First-principles data

r2SCAN gives a Zn atom (with a share of the trapped electrons; neighbours O at 2.00, 2.02 and 2.09 Å; nearest metal In at 2.70 Å; 4.98 Å from the defect) at interstitial H (charge -1; as a hydroxyl; nearest metals Zn at 2.5 Å, Zn at 2.5 Å, In at 2.7 Å, Ga at 2.7 Å and Zn at 3.2 Å) in In-Ga-Zn oxide (amorphous, 2:1:3 metal atomic ratio) (remark: such values missed their lab check; a learned potential made the glass; it may ionize in a larger cell; metals trap two of the electrons, and in HSE06 such forms are almost never as stable as charge +1) a C_Q(⁶⁷Zn) of 9.0 MHz and an EFG asymmetry parameter η of 0.52.
r2SCAN predicts that a Zn atom (neighbours O at 1.89, 1.92, 2.04 and 2.06 Å; nearest metal Zn at 2.51 Å; 1.93 Å from the defect) at an O vacancy (charge +2; the missing O was bonded to 1 Ga and 2 Zn; nearest metals Zn at 1.9 Å, Ga at 2.2 Å, Zn at 2.6 Å, Ga at 3.2 Å and Ga at 3.9 Å) in amorphous GaZnO_x (Ga/Zn = 1/2) (remark: such values missed their lab check; a learned potential made the glass; includes a lasting rearrangement of the glass) has a C_Q(⁶⁷Zn) of -25.6 MHz and an EFG asymmetry parameter η of 0.50.
HSE06 on r2SCAN geometries gives a Zn atom (bonded to 4 O at 1.91 to 2.08 Å) (the lower in coupling of 2 such) in amorphous GaZnO_x (Ga/Zn = 1/5) (pristine, quenched model 4) (remark: such values missed their lab check; a learned potential made the glass) a C_Q(⁶⁷Zn) of 24.8 MHz.
HSE06 on r2SCAN geometries predicts that a Zn atom (bonded to 5 O; to 4 O without the defect; 2.54 Å from the defect) at an O vacancy holding two H (charge +2; as one H on metal and a hydroxyl; the missing O was bonded to 2 Ga and 1 Zn; nearest metals Ga at 1.9 Å, Ga at 1.9 Å, Ga at 3.5 Å, Zn at 3.8 Å and Ga at 3.8 Å) in amorphous GaZnO_x (Ga/Zn = 1/1) (remark: such values missed their lab check; a learned potential made the glass; includes a lasting rearrangement of the glass) has a C_Q(⁶⁷Zn) of 21.3 MHz.
HSE06 on r2SCAN geometries gives a Zn atom (bonded to 4 O; 3.38 Å from the defect) at interstitial H (charge -1; as H on metal; nearest metals Zn at 1.6 Å, In at 1.9 Å, Zn at 2.2 Å, Zn at 3.1 Å and In at 3.2 Å) in amorphous InZnO_x (In/Zn = 1/5) (remark: such values missed their lab check; a learned potential made the glass; usually not the lowest form at this charge; includes a lasting rearrangement of the glass) a C_Q(⁶⁷Zn) of 26.8 MHz.
r2SCAN predicts that a Zn atom (bonded to 4 O; 2.79 Å from the defect) at an O vacancy (charge 0; the missing O was bonded to 1 In and 2 Ga; nearest metals Ga at 1.6 Å, In at 1.9 Å, Ga at 2.4 Å, Zn at 2.8 Å and In at 3.6 Å) in amorphous In-Ga-Zn oxide (In:Ga:Zn = 1:2:1) (remark: such values missed their lab check; a learned potential made the glass) has a C_Q(⁶⁷Zn) of 14.3 MHz and an EFG asymmetry parameter η of 0.46.
r2SCAN predicts that a Zn atom (bonded to 4 O; 3.79 Å from the defect) at an O vacancy (charge 0; the missing O was bonded to 1 In, 1 Ga and 1 Zn; nearest metals Ga at 1.7 Å, Zn at 1.8 Å, Zn at 2.6 Å, In at 2.9 Å and Ga at 3.7 Å) in In-Ga-Zn oxide (amorphous, 2:1:2 metal atomic ratio) (remark: such values missed their lab check; a learned potential made the glass) has a C_Q(⁶⁷Zn) of 22.9 MHz and an EFG asymmetry parameter η of 0.88.
HSE06 on r2SCAN geometries gives a Zn atom (bonded to 4 O at 1.91 to 2.01 Å) in In-Ga-Zn oxide (amorphous, 1:3:6 metal atomic ratio) (pristine, quenched model 6) (remark: such values missed their lab check; a learned potential made the glass) a C_Q(⁶⁷Zn) of 14.1 MHz.
r2SCAN gives a Zn atom (bonded to 3 O and 1 H; to 4 O without the defect; 1.82 Å from the defect) at an O vacancy holding one H (charge +1; as H on metal; the missing O was bonded to 2 In and 2 Zn; nearest metals Zn at 1.9 Å, Zn at 1.9 Å, In at 2.1 Å, In at 2.5 Å and Zn at 3.7 Å) in amorphous In-Ga-Zn oxide (In:Ga:Zn = 3:1:1) (remark: such values missed their lab check; a learned potential made the glass) a C_Q(⁶⁷Zn) of 28.9 MHz and an EFG asymmetry parameter η of 0.18.
HSE06 on r2SCAN geometries predicts that a Zn atom (bonded to 4 O at 1.94 to 1.98 Å) in amorphous InZnO_x (In/Zn = 2/1) (pristine, quenched model 3) (remark: such values missed their lab check; a learned potential made the glass) has a C_Q(⁶⁷Zn) of 18.5 MHz.
HSE06 on r2SCAN geometries gives a Zn atom (bonded to 4 O at 1.91 to 2.10 Å) in amorphous In-Zn oxide (In:Zn = 1:2) (defect-free, quenched sample 4) (remark: such values missed their lab check; a learned potential made the glass) a C_Q(⁶⁷Zn) of 21.6 MHz.
LAK on r2SCAN geometries gives a Zn atom (bonded to 4 O; 2.81 Å from the defect) at an O vacancy holding two H (charge 0; as two H on metals; the missing O was bonded to 3 Ga; nearest metals Ga at 1.7 Å, Ga at 1.9 Å, Ga at 2.1 Å, Zn at 2.9 Å and Ga at 3.0 Å) in amorphous GaZnO_x (Ga/Zn = 5/1) (remark: such values missed their lab check; a learned potential made the glass) a C_Q(⁶⁷Zn) of -17.9 MHz.
r2SCAN predicts that a Zn atom (bonded to 4 O; 3.14 Å from the defect) at an O vacancy with one H 2.5 Å away (charge -1; as H on metal; the missing O was bonded to 2 In and 2 Zn; the metals nearest to the vacant site are In at 1.7 Å, Zn at 1.8 Å, In at 2.1 Å, Zn at 2.3 Å and Ga at 3.4 Å) in low-density a-InGaZnO4 (ρ = 5.24 g/cm³) (remark: such values missed their lab check; a learned potential made the glass; it may ionize in a larger cell; metals trap two of the electrons, and in HSE06 such forms are almost never as stable as charge +1) has a C_Q(⁶⁷Zn) of -23.8 MHz and an EFG asymmetry parameter η of 0.26.
HSE06 on r2SCAN geometries predicts that a Zn atom (bonded to 4 O; 3.56 Å from the defect) at an O vacancy holding two H (charge 0; as two H on metals; the missing O was bonded to 4 Zn; nearest metals Zn at 1.7 Å, Zn at 2.0 Å, Zn at 2.5 Å, Zn at 3.1 Å and Zn at 3.4 Å) in amorphous In-Zn oxide (In:Zn = 1:3) (remark: such values missed their lab check; a learned potential made the glass; includes a lasting rearrangement of the glass) has a C_Q(⁶⁷Zn) of -18.8 MHz.